| Compound | Symmetry | Case | Method | Remark | Initial-state W 4f binding-energy shift from the perfect crystal (mean over 2 atoms 2.5 Å from the defect's centre) [eV] | Initial-state Se 3d binding-energy shift from the perfect crystal (mean over 2 atoms 2.6 Å from the defect's centre) [eV] | Initial-state Se 3d binding-energy shift from the perfect crystal (one atom 2.8 Å from the defect's centre) [eV] | Initial-state Se 3d binding-energy shift from the perfect crystal (mean over 2 atoms 3.4 Å from the defect's centre) [eV] | Initial-state W 4f binding-energy shift from the perfect crystal (mean over 2 atoms 3.5 Å from the defect's centre) [eV] | Initial-state Se 3d binding-energy shift from the perfect crystal (mean over 2 atoms 3.6 Å from the defect's centre) [eV] |
|---|---|---|---|---|---|---|---|---|---|---|
| 2H-WSe2 | P63/mmc | Ta on W's site next to a vacancy of Se, 2H polytype, at the measured lattice, charge -1 | r2SCAN meta-GGA | such values missed their lab check, which had only other elements | -0.48 | -0.60 | -0.73 | -0.37 | -0.39 | -0.55 |